Q: What does r2SCAN give for NaCl-type SnSb (remark: without LO-TO splitting)?
A: The highest zone-center phonon is 70 cm-1.

Task: estimate the PBEsol+D3(BJ)-ATM result for CsRbTe [P4/nmm] (remark: without LO-TO splitting).
Answer: highest zone-center phonon 93 cm-1

Task: estimate the PBEsol result for Sc2RuCd2 [I4/mmm] (on the lattice of Sc2RuZn2) (remark: without LO-TO splitting).
Answer: highest zone-center phonon 336 cm-1

Q: What does SevenNet-0 (machine-learned potential) give for CaCrF6 [R-3, #148] (remark: without LO-TO splitting)?
A: The highest zone-center phonon is 582 cm-1.

Q: What does PBEsol give for Cs3RbPd2Te4 [C2] (at 4 GPa) (remark: without LO-TO splitting)?
A: The highest zone-center phonon is 222 cm-1.

Task: estimate the PBEsol result for LaRu2SiAs [I4mm, #107] (at 4 GPa) (remark: without LO-TO splitting).
Answer: highest zone-center phonon 390 cm-1

Q: What does r²SCAN+D3(BJ) give for LuScCu2O4 [P-3m1, #164] (remark: without LO-TO splitting)?
A: The highest zone-center phonon is 753 cm-1.

Q: What does PBEsol give for ScPtCo4 [F-43m, #216] (remark: without LO-TO splitting)?
A: The highest zone-center phonon is 343 cm-1.